According to HSE06 hybrid DFT, ordered Hf₀.₅Ti₀.₅N (R3m) has a density of states within about 0.4 eV of the Fermi energy of 0.285 states/eV per atom.
According to MS0, a neutral Te vacancy (site 4 of 4) in InSb4Te7 (P-3m1) (36-atom cell) has a density of states within about 0.4 eV of the Fermi energy of 0.290 states/eV per atom.